DFT results

- orthorhombic SrCo2Ga5 [Immm]: HSE12 theoretical bandgap energy 0.00 eV